Calculated properties

When Ca4TeSF4 (Cmmm) is calculated with optB88-vdW (remark: doubtful: it includes the strain energy of another functional's geometry), the mixing energy relative to Ca2TeF2 and Ca2SF2 in the I4/mmm structure is 22.62 meV/atom.